Computed values

Task: estimate the HSE06 result for Ca$_6$HfSe$_2$S$_6$ (Fm$\bar{3}$m, No. 225) (remark: doubtful: it includes the strain energy of another functional's geometry).
Answer: energy relative to the composition-weighted average of Ca$_6$HfS$_8$ and Ca$_6$HfSe$_8$ in their Fm$\bar{3}$m forms 12.61 meV/atom